First-principles data

## GeS2 glass, one Kr atom, deepest energy well in a single cell, centered 3.19 Å from the closest atom of the undisturbed matrix, with a closest contact of 3.41 Å between Kr and Ge
r2SCAN on r2SCAN+rVV10 geometries results
remark: not checked against measurements; a learned potential made the glass
incorporation energy E_inc (free-gas reference, negative means bound): 0.08 eV

## extra cobalt atom in a low-density model of amorphous SiO2, total cell charge 0, mean over cells of the lowest-energy site
r²SCAN results
remark: not checked against measurements; the glass is a bond-switching model
dissolution energy relative to bulk Co: 3.42 eV
E_sol (ref. free Co atom): -1.21 eV

## potassium interstitial in amorphous Ru72B28, optimized from starting points in the largest free-volume pockets, avg. over sites
r²SCAN results
remark: not checked against measurements; a learned potential made the glass
dissolution energy relative to bulk K: 4.53 eV

## AlRh in Pm-3m, cubic, Al-site Na (NaAl), rich limits from the elemental reference phases or the onset of spontaneous vacancy formation, neglecting secondary compound phases
RPBE on r2SCAN geometries results
remark: not checked against measurements
Na impurity formation energy in the Rh-rich limit, referenced to bulk Na: 0.44 eV
Na impurity formation energy in the Al-rich limit, referenced to bulk Na: 2.03 eV

## TiRu in Pm-3m, cubic, Ru-site La (LaRu)
RPBE on r2SCAN geometries results
remark: not checked against measurements; may not be converged with the cell's size
solution energy of La relative to bulk La and bulk Ru: 5.55 eV

## NbC in Fm-3m, cubic, C-site Au (AuC)
RPBE on r2SCAN geometries results
remark: not checked against measurements; the ideal crystal is unstable in this method
heat of solution of gold (references: bulk Au, diamond-phase carbon): 4.25 eV

## Pd2Si in P-62m, Au on Pd's site, the lowest of the inequivalent sites, rich limits set by the pure elements or spontaneous vacancies, ignoring other compounds
r²SCAN results
remark: not checked against measurements
Au impurity formation energy in the Pd-rich limit, referenced to bulk Au: 0.96 eV
Au impurity formation energy in the Si-rich limit, referenced to bulk Au: -0.08 eV

## zinc interstitial in amorphous W2C, optimized from starting points in the largest free-volume pockets, avg. over sites
r²SCAN results
remark: not checked against measurements; a learned potential made the glass; the glass settled further at some sites
dissolution energy relative to bulk Zn: 1.16 eV